* MnPtGeO6 (space group P-31c), at 600 K: r2SCAN+U lattice thermal conductivity within one 100 nm grain (a) 5.5 W/(m K), lattice thermal conductivity within one 100 nm grain (b) 5.5 W/(m K), lattice thermal conductivity within one 100 nm grain (c) 4.6 W/(m K)
* Ba3NiSb2O9 (space group P63/mmc), at 600 K: r2SCAN+U lattice thermal conductivity within one 100 nm grain (a) 1.3 W/(m K), lattice thermal conductivity within one 100 nm grain (b) 1.3 W/(m K), lattice thermal conductivity within one 100 nm grain (c) 1.3 W/(m K)
* Tl₂SnO₃ (space group Pnma), 300 K: DFT (r2SCAN) lattice thermal conductivity within one 100 nm grain (a) 0.64 W/(m K), lattice thermal conductivity within one 100 nm grain (b) 3.0 W/(m K), lattice thermal conductivity within one 100 nm grain (c) 0.40 W/(m K)
* TaOBr₂Cl (space group C2/m), 300 K: r2SCAN+rVV10 lattice thermal conductivity within one 100 nm grain (a) 0.46 W/(m K), lattice thermal conductivity within one 100 nm grain (b) 6.2 W/(m K), lattice thermal conductivity within one 100 nm grain (c) 0.39 W/(m K)
* Sn₃O₄ (space group P4₂/mbc), 300 K: DFT (r2SCAN) lattice thermal conductivity within one 100 nm grain (a) 2.8 W/(m K), lattice thermal conductivity within one 100 nm grain (b) 2.8 W/(m K), lattice thermal conductivity within one 100 nm grain (c) 5.9 W/(m K)
* double perovskite Sr₂HoRuO₆, 600 K: DFT (r2SCAN) lattice thermal conductivity within one 100 nm grain (a) 1.6 W/(m K), lattice thermal conductivity within one 100 nm grain (b) 1.6 W/(m K), lattice thermal conductivity within one 100 nm grain (c) 1.6 W/(m K)
* MgMnSbO₆ (space group P3̄1c), 300 K: r2SCAN+U (remark: metallic, and in good metals electrons carry most of the heat; the lattice part leaves out scattering by electrons, so may be too high) lattice thermal conductivity within one 100 nm grain (a) 4.3 W/(m K), lattice thermal conductivity within one 100 nm grain (b) 4.3 W/(m K), lattice thermal conductivity within one 100 nm grain (c) 2.7 W/(m K)
* Ca3AsN (space group Pnma), at 300 K: DFT (r2SCAN) lattice thermal conductivity within one 100 nm grain (a) 2.1 W/(m K), lattice thermal conductivity within one 100 nm grain (b) 2.0 W/(m K), lattice thermal conductivity within one 100 nm grain (c) 2.1 W/(m K)
* MgTe (space group P4₂/mnm), 300 K: r2SCAN+rVV10 lattice thermal conductivity within one 100 nm grain (a) 2.7 W/(m K), lattice thermal conductivity within one 100 nm grain (b) 2.7 W/(m K), lattice thermal conductivity within one 100 nm grain (c) 3.6 W/(m K)
* YCu₃O₂(SeO₃)₂Cl (space group Pmmn), 300 K: DFT (r2SCAN) lattice thermal conductivity within one 100 nm grain (a) 1.3 W/(m K), lattice thermal conductivity within one 100 nm grain (b) 1.4 W/(m K), lattice thermal conductivity within one 100 nm grain (c) 0.82 W/(m K)
* La4FeOS6 (space group Cm), at 300 K: DFT (r2SCAN) lattice thermal conductivity within one 100 nm grain (a) 0.62 W/(m K), lattice thermal conductivity within one 100 nm grain (b) 0.62 W/(m K), lattice thermal conductivity within one 100 nm grain (c) 0.73 W/(m K)
* AlTaO₄ (space group Pnc2), 600 K: DFT (r2SCAN) lattice thermal conductivity within one 100 nm grain (a) 3.6 W/(m K), lattice thermal conductivity within one 100 nm grain (b) 3.3 W/(m K), lattice thermal conductivity within one 100 nm grain (c) 2.7 W/(m K)
* CaP2N4 (space group Cc), at 300 K: DFT (r2SCAN) lattice thermal conductivity within one 100 nm grain (a) 4.5 W/(m K), lattice thermal conductivity within one 100 nm grain (b) 3.9 W/(m K), lattice thermal conductivity within one 100 nm grain (c) 5.8 W/(m K)
* Rb₂NaAlAs₂ (space group Ibam), 300 K: r2SCAN+rVV10 lattice thermal conductivity within one 100 nm grain (a) 1.5 W/(m K), lattice thermal conductivity within one 100 nm grain (b) 0.77 W/(m K), lattice thermal conductivity within one 100 nm grain (c) 2.3 W/(m K)
* CaNiRuO6 (space group C2), at 600 K: r2SCAN+U lattice thermal conductivity within one 100 nm grain (a) 2.9 W/(m K), lattice thermal conductivity within one 100 nm grain (b) 2.5 W/(m K), lattice thermal conductivity within one 100 nm grain (c) 1.4 W/(m K)
* La₃BS₆ (space group Cmc2₁), 300 K: DFT (r2SCAN) lattice thermal conductivity within one 100 nm grain (a) 1.4 W/(m K), lattice thermal conductivity within one 100 nm grain (b) 1.2 W/(m K), lattice thermal conductivity within one 100 nm grain (c) 1.8 W/(m K)